DFT results

Compound & System & Functional & Remark & Distance from Fe to Ge (the 4th to 6th nearest Ge) [Å] & Stretching force constant between Fe and Ge (the 4th to 6th nearest Ge) [eV/Å²] \\
\hline
zinc-blende Ge0.5Si0.5 & Fe interstitial (Fe(i)), ordered model, charge +1, 3 unpaired electrons & DFT (r2SCAN) & rough, as its electronic state depends on the k-points & 2.86 & 1.2 \\